DFT results

Task: estimate the RPBE result for a molybdenum adatom on copper (100) (before reaction with the surface) (remark: the same calculation in r2SCAN+rVV10 missed its lab check).
Answer: energy required to remove the adatom from the surface to vacuum as a free atom 2.18 eV

Task: estimate the transition-state theory on RPBE//r2SCAN+rVV10 result for the etch step (*O)3SiF + PF5(g) → (*O)2SiF2 + *OPF4 (PF5 breaking the Si-O back bond) on amorphous SiO$_{2}$ slab terminated with OH at an areal density of 4.1 nm⁻² (Si center, neighbors before reaction F (1.56 Å), O (1.61 Å), O (1.62 Å) and O (1.63 Å), scission of the 1.61 Å bond, 1.45 nm² cell) (remark: r2SCAN+rVV10 missed its lab check on barriers; one patch of a glass that a learned potential made; one site of one small amorphous model; the surface is metastable, as it has a lower form).
Answer: log₁₀[r(1 Torr, 25 °C)/s⁻¹] for reaction from the gas phase (r per free site) -28.9, log₁₀[r(1 Torr, 250 °C)/s⁻¹] for reaction from the gas phase (r per free site) -16.7 and log₁₀[r(1 Torr, 600 °C)/s⁻¹] for reaction from the gas phase (r per free site) -10.0

Q: What does rev-vdW-DF2 give for CH$_{3}$CH(CH$_{3}$)NCCH$_{3}$(ads) → CH$_{3}$C(CH$_{3}$)NCCH$_{3}$(ads) + H(ads) on Si-terminated CoSi$_{2}$(111) (remark: this method missed its lab check)?
A: The intrinsic activation energy of the surface step, from the adsorbed reactant is 1.22 eV.

Q: What does r2SCAN-D4//ωB97X-D3(BJ) give for the gas-phase dissociative electron attachment e⁻ + IrCp2 → IrCp + Cp⁻ (remark: not checked against measurements)?
A: The thermochemical threshold E$_{th}$(0 K) is 2.74 eV.

Q: What does r2SCAN ΔSCF on r2SCAN+rVV10 geometries give for a C atom (bonded to N and 2 C; C-N 1.36 Å, C-C 1.40 to 1.41 Å) of intact adsorbed benzotriazole on clean α-Al$_{2}$O$_{3}$(0001) (surface coverage 0.73 nm⁻²) (remark: not checked against measurements)?
A: The core-level C 1s binding-energy shift (relative to C bonded to N and 2 C in gaseous benzotriazole, 1.38, 1.40 and 1.41 Å from its heavy neighbours) is -0.27 eV, the initial-state part of the C 1s shift (relative to C bonded to N and 2 C in gaseous benzotriazole, 1.38, 1.40 and 1.41 Å from its heavy neighbours) is 0.52 eV and the final-state (screening) part of the C 1s shift (relative to C bonded to N and 2 C in gaseous benzotriazole, 1.38, 1.40 and 1.41 Å from its heavy neighbours) is -0.79 eV.

Task: estimate the r2SCAN+rVV10 on rescaled r2SCAN geometries result for a S$_{i}$ center in Al$_{2}$Cu (I4/mcm) (lowest-energy site, S coordinated by 4 Al, relative to gas-phase S$_{2}$) (remark: not checked against measurements).
Answer: solution energy without ZPE correction -0.34 eV and ZPE-corrected solution energy (ZPE from r2SCAN) -0.31 eV

Q: What does r2SCAN on r2SCAN+rVV10 geometries give for a surface Mo atom (bonded to H and 10 Mo, and to C and In of the adsorbate; 0.3 Å above the adsorbate-free surface's top heavy atom) beside the adsorbed product of the step InMe3 → InMe2* + Me* on pristine molybdenum (110) substrate (surface coverage 0.89 nm⁻²) (remark: the product may have lower forms)?
A: The atoms-in-molecules (AIM) charge on Mo in the ground state is 0.29 e and the q$_{Bader}$(Mo) with the core hole (hole charge included) is -0.16 e.

Q: What does B2GP-PLYP-D3(BJ)//ωB97X-D3(BJ) give for the gas-phase dissociative ionization e⁻ + SiF(OH)3 → Si(OH)3 + F⁺ + 2 e⁻ (remark: not checked against measurements)?
A: The thermochemical threshold E$_{th}$(0 K) is 24.35 eV.

Task: estimate the HSE06 on r2SCAN geometries result for an In atom (neighbours O at 2.08, 2.14, 2.16 and 2.39 Å; nearest metal Zn at 3.24 Å; 2.04 Å from the defect) with the most spin in its sphere at an O vacancy (charge +1; the missing O was bonded to 1 In, 1 Ga and 1 Zn; nearest metals In at 2.0 Å, Ga at 2.1 Å, Zn at 2.2 Å, Ga at 3.3 Å and Ga at 3.7 Å) in amorphous In-Ga-Zn oxide (In:Ga:Zn = 1:4:1) (remark: not checked against measurements; a learned potential made the glass; this method's Ga and In couplings were 30 to 70% too small in two measured radicals; the isotropic part lacks core polarization; this form is never the stable one in HSE06).
Answer: isotropic hyperfine interaction with the indium-115 nucleus 4469 MHz, smallest-magnitude principal value of the ¹¹⁵In hyperfine tensor 4384 MHz, intermediate-magnitude principal value of the ¹¹⁵In hyperfine tensor 4388 MHz and ¹¹⁵In hyperfine interaction along the principal axis of strongest coupling 4636 MHz

Q: What does r2SCAN + SOC give for SrRh2As2 (I4/mmm) (r2SCAN structure)?
A: The average Fermi velocity is 5.03 ×10⁵ m/s.

Task: estimate the r2SCAN-D4//rev-vdW-DF2 result for the sublimation 1/2 Ga2(C6H9F3NO)2(Me)4(s) → GaC8F3H15NO(g) (C6H9F3NO has SMILES CC(C)(C)N=C([O-])C(F)(F)F) (molecular crystal, space group P21/c, 2 formula units per primitive cell, hypothetical packing copied from the Al analogue, an ordered model of a disordered crystal) (remark: the same calculation in rev-vdW-DF2 missed its lab check on differences between like compounds).
Answer: ΔE$_{sub}$ (static, no vibrations) 82.1 kJ/mol and sublimation enthalpy at 298 K, estimated as the static lattice energy magnitude minus 2RT 77.2 kJ/mol

Task: estimate the ωB97M-V//ωB97X-D3(BJ) result for gaseous TiCpCl2 (name: dichloro(cyclopentadienyl)titanium).
Answer: ΔE$_{relax}$ (cation, neutral geometry → cation geometry) -0.13 eV and ΔE for anion relaxation from the neutral equilibrium structure -0.33 eV

Q: What does r2SCAN molecular dynamics give for the recoil ejection of Cl from the surface of Cl-terminated Si$_{0.5}$Ge$_{0.5}$(100)-(2×1) (one Cl per dimer atom) (outward normal impulse on the chlorine atom, bound to 1 surface silicon atom and recessed 0.11 Å from the highest atom, 1.22 nm² simulation cell at 0 K) (remark: not checked against measurements; from the kinematics of one elastic head-on hit from behind, so not a sputtering threshold)?
A: The min. He ion impact energy for threshold recoil is 14.1 eV, the min. Ne ion impact energy for threshold recoil is 5.56 eV, the min. Ar ion impact energy for threshold recoil is 5.16 eV, the min. Kr ion impact energy for threshold recoil is 6.15 eV, the min. Xe ion impact energy for threshold recoil is 7.68 eV and the threshold incident electron energy E$_{th}$ for knock-on ejection is 77.2 keV.

Task: estimate the transition-state theory on r2SCAN+rVV10 result for the reaction N-H* + SiHCl3 → N-SiHCl2* + HCl (first ligand exchange) on beta-Si$_{3}$N$_{4}$ (0001) surface, 6.0 NH$_{2}$/nm² + 6.0 NH/nm² (1.50 nm² supercell) (remark: this method missed its lab check on barriers; a lower path may exist).
Answer: log10 of the gas-surface reaction rate in s⁻¹ per free site at a reactant gas pressure of 1 Torr and 100 °C 4.1, log10 of the gas-surface reaction rate in s⁻¹ per free site at a reactant gas pressure of 1 Torr and 200 °C 3.3, log10 of the gas-surface reaction rate in s⁻¹ per free site at a reactant gas pressure of 1 Torr and 300 °C 2.9 and log10 of the gas-surface reaction rate in s⁻¹ per free site at a reactant gas pressure of 1 Torr and 400 °C 2.6

Q: What does harmonic transition-state theory on RPBE//rev-vdW-DF2 give for the reaction Ru(acac)2* + O* → Ru(acac)* + CH3C(O)2CHC(CH3)O* on Ru(0001) (acac: acetylacetonate) (remark: only an estimate, as no saddle converged)?
A: The log10 of the forward rate constant in site⁻¹ s⁻¹ at 200 °C and unit coverages is -3.5, the log10 of the forward rate constant in site⁻¹ s⁻¹ at 300 °C and unit coverages is 0.2, the log10 of the forward rate constant in site⁻¹ s⁻¹ at 400 °C and unit coverages is 2.7 and the base-10 logarithm of the per-site reverse rate constant in s⁻¹ at 300 °C and unit coverages is -2.3.

Task: estimate the r²SCAN result for an O atom (bonded to 2 Ga and 1 Zn; 2.92 Å from the defect) at an O vacancy holding two H (charge 0; as two H on metals; the missing O was bonded to 2 Ga and 1 Zn; nearest metals Ga at 1.8 Å, Zn at 2.0 Å, Zn at 2.5 Å, Zn at 2.6 Å and Zn at 3.5 Å) in amorphous ternary oxide containing gallium and zinc in a mole ratio of 1 to 2 (remark: not checked against measurements; a learned potential made the glass; includes a lasting rearrangement of the glass; with the core hole its sign may differ).
Answer: O 1s binding energy shift in the initial-state approximation, relative to the O mean in the pristine film 0.46 eV and change in the atom's initial-state O 1s binding energy on introducing the defect 0.00 eV